[PET-OMat-S (machine-learned potential)] RuB2 in Pmmn, +1.5% shear strain between [001] and [100]: wavenumber of the lowest-lying optical phonon at the Brillouin zone centre (negative if imaginary) = 166.8 cm^-1